DFT results

Sc3Mn2CuPb3 (Amm2) was studied in vdW-DF, where its magnetic moment per atom equals 0.7 μB per atom.
MnAu6Ag2 (C2/m) was studied in HSE06, where its magnetic moment per atom equals 0.5 μB per atom.
Within HISS, the (11-20) facet of Co2PdNi (#187) (3.8 Å thick layer) (remark: doubtful: the cells may be in different spin or electronic states, so their differences needn't come from the stated change) is found to have a magnetic moment per atom of 1.3 μB per atom.
The (100) facet of Mn2CoNi (#119) (5.2 Å thick layer) was studied in PBEsol (remark: doubtful), where its magnetic moment per atom equals 0.8 μB per atom.
Within TASK, NiTeO4 (Imma) (remark: not the ground state) is found to have a magnetic moment per atom of 0.3 μB per atom.
Within HSE06, the (110) facet of VSnS4 (#74) (4.9 Å thick layer) is found to have a magnetic moment per atom of 0.2 μB per atom.
Within HSE06, manganese aluminate spinel (#227) (remark: not the ground state) is found to have a magnetic moment per atom of 0.7 μB per atom.
The (11-20) facet of NiAg2Cu4 (#160) (4.0 Å thick layer) was studied in HSE06, where its magnetic moment per atom equals 0.1 μB per atom.
NaFeGe2O6 pyroxene was studied in MS1 (remark: not the ground state), where its magnetic moment per atom equals 0.5 μB per atom.
The (311) facet of RhCo3 (#221) (4.3 Å thick layer) was studied in PBEsol, where its magnetic moment per atom equals 1.6 μB per atom.
Within HSE06, a (100)-oriented slab of RuZn3 (approximately 7 Å thick, with Li on the outermost Zn sites) is found to have a magnetic moment per atom of 0.2 μB per atom.
The (100) surface of BaUTe4 (C2/m) (12.3 Å film) was studied in PBEsol (remark: doubtful: the k-mesh, or the interpolation on it, may be too coarse), where its magnetic moment per atom equals 0.4 μB per atom.
Within r2SCAN, a (11-20)-oriented slab of TiAgIn (approximately 9 Å thick, with Mg on the outermost Ag sites) is found to have a magnetic moment per atom of 0.5 μB per atom.
A (101)-oriented slab of Sr3Co2O4Cl2 (approximately 8 Å thick, with Ni on the outermost Co sites) was studied in HSE06 (remark: doubtful: the run may have ended in a false, metastable or unconverged electronic or spin state), where its magnetic moment per atom equals 0.4 μB per atom.
Cs4IrO4 (#12) was studied in HSE06, where its magnetic moment per atom equals 0.3 μB per atom.
Within LDA, HfZrV2S8 (#12) is found to have a magnetic moment per atom of 0.2 μB per atom.
Within PBEsol, the (100) facet of WRh2Co (#40) (8.5 Å thick layer) is found to have a magnetic moment per atom of 0.2 μB per atom.
Within HSE06, a (100)-oriented slab of Co2PtNi3Al6 (~12 Å thick ({102} of the parent tetragonal lattice), outermost Co replaced by Cu) is found to have a magnetic moment per atom of 0.1 μB per atom.
Within optPBE-vdW, the (101) facet of BaMn2C2 (#139) (10.2 Å thick layer) is found to have a magnetic moment per atom of 0.4 μB per atom.
ErAgSi (#189) was studied in r2SCAN, where its magnetic moment per atom equals 1.0 μB per atom.
Within optB88-vdW, the (110) facet of Sc2IrCo (#225) (11.1 Å thick layer) is found to have a magnetic moment per atom of 0.1 μB per atom.
Within r2SCAN+rVV10, a 2D sheet of HfZrVS6 (#146) (2 layers thick) is found to have a magnetic moment per atom of 0.1 μB per atom.
Within PBEsol, the (11-20) surface of Co3PdNi (R3m) (5.1 Å film) is found to have a magnetic moment per atom of 1.3 μB per atom.
V12Ga2NiPd (#202) was studied in v2-sregTM, where its magnetic moment per atom equals 0.2 μB per atom.
Within PBEsol+U, K2UBr6 (#225) is found to have a magnetic moment per atom of 0.2 μB per atom.
The (11-20) facet of CoOsF6 (#148) (13.0 Å thick layer) was studied in HISS, where its magnetic moment per atom equals 0.6 μB per atom.
Within HSE06, the (10-11) facet of Co5Ge3 (#193) (5.6 Å thick layer) is found to have a magnetic moment per atom of 1.1 μB per atom.
Within BEEF-vdW, the (100) facet of LaNbMnGe2 (#119) (8.1 Å thick layer) is found to have a magnetic moment per atom of 0.4 μB per atom.
Within HSE03, the (100) surface of KMnCl3 (P4/mbm) (10.3 Å film) (remark: not the ground state) is found to have a magnetic moment per atom of 1.0 μB per atom.
The (100) facet of CoCuAl (#11) (11.5 Å thick layer) was studied in HSE06, where its magnetic moment per atom equals 0.6 μB per atom.
ZnMoF6 (C2/m) was studied in r2SCAN, where its magnetic moment per atom equals 0.2 μB per atom.
Within r2SCAN, the (100) facet of TiFePt2 (#139) (5.8 Å thick layer) (remark: doubtful) is found to have a magnetic moment per atom of 0.5 μB per atom.